DFT results

| compound | system | method | remark | thermodynamically stable charge state with Fermi level at the valence band edge of β-Ga2O3 [e] | thermodynamically stable charge state with Fermi level at the conduction band edge of β-Ga2O3 [e] |
|---|---|---|---|---|---|
| interstitial H near the amorphous Al2O3/β-Ga2O3(-201) interface | 4.3 Å into the β-Ga2O3 from interface 1, bonded to 1 O at charge +1, bonded to 2 Ga at charge -1 | HISS | one site in one model; shallow levels aren't counted | 1 | -1 |
| oxygen vacancy near the a-SiO2/β-Ga2O3(-201) interface | 5.8 Å into the amorphous SiO2 from interface 2, at a site bonded to 2 Si | TASK | one site in one model; shallow levels aren't counted | 2 | 0.00 |